DFT results

## CdHg3ZnSe5 (Imm2), at 4 GPa
B3PW91 results
calculated electronic band gap: 0.90 eV

## Li₂Tl₂STe₃ (C2)
PBEsol results
bulk modulus B0: 27 GPa